Calculations on an In_Mg center in MgY3Zn4 in R-3m (substitution level 1/4) with vdW-DF3-opt2 (remark: doubtful: it includes the strain energy of another functional's geometry) yield a ΔE_sub of -0.07 eV.
Calculations on Ga substituting for V in D022 VAl3 in I4/mmm (1 in 9) with DFT-HSE06 yield a ΔE_sub of 3.30 eV.
Calculations on Li substituting for Cu in CuFeCoGe2 in P2/c (1 in 6) with DFT-r2SCAN yield a ΔE_sub of -0.41 eV.
With DFT-HSE06, we obtain for an In_Al center (next to 4 As) in GaAl3P2As2 in P-4m2 (substitution level 1/12) a ΔE_sub of 0.74 eV.
Calculations on a Sc_Ti center in TiMoGe4 in C2/m (substitution level 1/6) with r²SCAN+D3(BJ) (remark: doubtful: it includes the strain energy of another functional's geometry) yield a ΔE_sub of 0.25 eV.
Calculations on a Ba_La center in LaNiGa3 in I4mm (substitution level 1/5) with BEEF-vdW yield a ΔE_sub of 1.26 eV.
Calculations on a Re_Cr center (12-fold site) in Cr23C6 in Fm-3m (substitution level 1/23) with PET-OMat-S (machine-learned potential) yield a ΔE_sub of 0.55 eV.
With DFT-r2SCAN, we obtain for a Si_Ga center in Ca3GaO in Pm-3m (substitution level 1/7) a ΔE_sub of -0.52 eV.
With DFT-r2SCAN, we obtain for a Mn_Co center in Ir7Co in Fm-3m (substitution level 1/4) a ΔE_sub of -0.80 eV.
Calculations on an In_Ga center in MnGaGe in P4/nmm (substitution level 1/8) with DFT-PBEsol yield a ΔE_sub of 0.74 eV.
Calculations on Ca substituting for Mg (site 2 of 2) in Mg2SnSiAs4 in I-4 (1 in 10) with AM05 (remark: doubtful: it includes the strain energy of another functional's geometry) yield a ΔE_sub of -0.65 eV.
With PET-OMat-S (machine-learned potential), we obtain for a Ni_Pt center in HfRhPtZn in I-4m2 (substitution level 1/8) a ΔE_sub of 1.23 eV.
With r²SCAN-L, we obtain for a Pt_Nb center in 2H-niobium(IV) selenide in P63/mmc (substitution level 1/8) (remark: doubtful: it includes the strain energy of another functional's geometry) a ΔE_sub of 2.04 eV.
With DFT-HSE06, we obtain for P substituting for S (next to 2 La and 4 Y) in La3Y5S8 in R-3m (1 in 16) a ΔE_sub of 0.47 eV.
With r²SCAN+SOC, we obtain for an As_Ge center (site 4 of 8) in Sn3Ge8Si in P3m1 (substitution level 1/24) (remark: doubtful) a ΔE_sub of 0.06 eV.
With DFT-PBEsol, we obtain for a Fe_Zr center (12-fold site) in Zr5Te4 in I4/m (substitution level 1/15) a ΔE_sub of 1.43 eV.